First-principles data

NaCeSe2 in R-3m; HSE06 hybrid DFT; magnetic moment: 0.2 μB/atom
TiNbCo10 in C2/m; DFT (PBEsol); magnetic moment: 0.8 μB/atom
D03 triiron aluminide, (111) plane strained biaxially by +3.6%, remaining dimensions unchanged; r2SCAN meta-GGA; magnetic moment: 1.9 μB/atom [expt.: unstrained Fe3Al (Fm-3m): saturation moment per atom 1.3 μB]
Ni9In2Sb in P-3m1; BEEF-vdW; magnetic moment: 0.1 μB/atom
Fe2Co in Fd-3m, at the lattice parameters of Fe2Pd; PBEsol+SOC; magnetic moment: 2.0 μB/atom
Ba2SnMnO6 in Fm-3m; r²SCAN+rVV10 (remark: not the ground state); magnetic moment: 0.3 μB/atom
zincblende manganese(II) telluride; DFT (PBEsol); magnetic moment: 2.4 μB/atom
TiAu2 in I4/mmm, +2.4% biaxial strain parallel to (100); mBEEF; magnetic moment: 0.2 μB/atom
Heusler NbCo2Al in Fm-3m, shear strain of +4.5% between the [001] and [110] directions; TM; magnetic moment: 0.5 μB/atom [expt.: unstrained NbCo2Al (L2_1, Fm-3m): saturation moment per atom 0.338 μB]
SrNiP in P-6m2, at the lattice parameters of SrPtP; HSE06 hybrid DFT (remark: doubtful); magnetic moment: 0.1 μB/atom
LaIrBiO6 in P312; PBEsol+U; magnetic moment: 0.1 μB/atom
VAu4 in I4/m; LDA (VWN) (remark: not the ground state); magnetic moment: 0.4 μB/atom [expt.: saturation moment per atom 0.2 μB (0 K, approximate value, ordered alloy)]
CrGa2O4 in P-3m1; TASK; magnetic moment: 0.5 μB/atom
NaReCl6 in R-3; r2SCAN meta-GGA; magnetic moment: 0.2 μB/atom
Cs2NiO2 in I4/mmm; HSE06 hybrid DFT; magnetic moment: 0.4 μB/atom
hcp Co in P63/mmc, +3% shear strain between [1-100] and [0001]; DFT (PBEsol); magnetic moment: 1.6 μB/atom [expt.: unstrained Co (P63/mmc): saturation moment per atom 1.7 μB (bulk)]